According to PET-OMat-S (machine-learned potential), AsCdNSi (I2_12_12_1) (remark: doubtful: the cell and its end members may not have kept one structure) has an alloy formation enthalpy from the I-42d parent compounds CdSiAs2 and CdSiN2 of 165.9 meV/atom.